Calculated properties

Ti3AlN2 [P63/mmc]; HSE; computed VBM–CBM gap: 0.00 eV
Cd2Zn3S2Se3 [Imm2, orthorhombic], +1% (001) biaxial strain; GGA-PBEsol; volume: 23.3 A^3/atom